First-principles data

Nb4N3 in I4/mmm, tetragonal, lithium interstitial migration by optB86b-vdW on r2SCAN geometries (remark: not checked against measurements) → migration energy in the (001) plane 1.76 eV, 3D migration barrier 2.26 eV, highest saddle-point energy along the Li diffusion path relative to bulk Li 4.99 eV
RuTi in Pm-3m, Os migration by the vacancy mechanism, on Ru's site, paired with a vacancy of Ru by RPBE on r2SCAN geometries (remark: not checked against measurements; activation energies built on it missed their lab check) → 3D migration barrier 4.78 eV, highest saddle-point energy for solute jumps, relative to the most stable solute–vacancy pair 4.78 eV
NbC in Fm-3m, cubic, manganese diffusion via vacancies, replacing niobium, with a niobium-site vacancy as its partner by optB86b-vdW on r2SCAN geometries (remark: not checked against measurements; activation energies built on it missed their lab check) → 3D migration barrier 4.41 eV, highest saddle-point energy for solute jumps, relative to the most stable solute–vacancy pair 2.29 eV
diffusion of the pair of substitutional P and a vacancy on Si sites along the Σ11 (113)[1-10] symmetric tilt grain boundary in fluorite CoSi2 by DFT-r2SCAN (remark: not checked against measurements; a lower path may exist) → migration energy along [1-10] 2.01 eV, migration energy along [33-2] 2.81 eV, minimum migration barrier over directions, relative to the bulk value 0.01 eV, migration barrier in the easiest direction minus the bulk's, plus the segregation energy -1.53 eV